Calculations on the (11-20) surface of Nb2CN in P-6m2 (7.5 Å film) with HSE06 yield a calculated band gap Eg of 0.0 eV.
Calculations on ordered LaSi0.125Ge0.875 in Cm with vdW-DF-C09 yield a N(E) within ~0.4 eV of EF of 0.789 states/eV per atom.
Calculations on HfScNi2Al10 in I4/mmm with MS-PBEl yield a N(E) within ~0.4 eV of EF of 0.343 states/eV per atom.
Calculations on a neutral tellurium vacancy (site 1 of 4) in TiMo2Se2Te4 in P3m1 (36-atom simulation cell, with respect to the elemental phases) with HSE06 (remark: doubtful: it includes the strain energy of another functional's geometry) yield a formation energy E_f of 2.9 eV.
Calculations on monoclinic LaTaO4 in P21/c with r2SCAN yield a calculated largest energy gap near the Fermi level of 3.964 eV and a calculated HOMO-LUMO energy gap ΔEHL of 3.964 eV.
With LDA, we obtain for lead substituting for chromium in CrGaSe3 in Cc (site fraction 1/6) (remark: doubtful: it includes the strain energy of another functional's geometry) a substitutional energy of 0.9 eV.
With PBEsol, we obtain for Sr2Pd3ZnAl2Ga2 in I2_12_12_1 a formation energy of -0.6 eV per atom.
With r²SCAN+rVV10, we obtain for phosphorus substituting for boron in Sr2Pt6BSb in R-3m (site fraction 1/4) a N(E) within ~0.4 eV of EF of 0.385 states/eV per atom.
Calculations on Ta2Nb5N7 in P-6m2 with LDA (remark: doubtful: it includes the strain energy of another functional's geometry) yield a formation energy of -1.8 eV per atom.
Calculations on Sr3Ga4 (010) in Immm (slab thickness = 9.4 Å) with PBEsol yield a γ_surf of 0.8 J/m^2.
With RS-DDH, we obtain for MgY2SiO6 in R-3 a calculated largest energy gap near the Fermi level of 7.715 eV and a calculated HOMO-LUMO energy gap ΔEHL of 7.715 eV.
With r2SCAN, we obtain for neutral antisite tin on the yttrium sublattice in Mg2YSnN in P4/mmm (30-atom simulation cell, with respect to the elemental phases) a formation energy E_f of 4.5 eV.